Calculated properties

tetragonal ScTi4Rh5 (No. 123) by DFT-r2SCAN → small-sphere absorption in water over the 400–700 nm range 11 μm²/μm³, small-sphere absorption in water over the 700–1350 nm range 6.3 μm²/μm³